gas-phase reaction SiH2I2 + NH3 → SiH2I(NH2) + HI; ωB97M-V//PBE0-D3(BJ); ΔH_298K for the reaction: 13.2 kJ/mol; Δ_rG (298 K, 1 bar): 12 kJ/mol; Δ_rG (500 K, 1 bar): 11 kJ/mol; Δ_rG (700 K, 1 bar): 9 kJ/mol